{"formula": "CuPdSrSb₂", "sg": "I-4m2", "xc": "DFT-r2SCAN", "average Sr Bader charge [e]": 1.43, "average Pd Bader charge [e]": -0.61, "average Cu Bader charge [e]": -0.01, "average Sb Bader charge [e]": -0.41}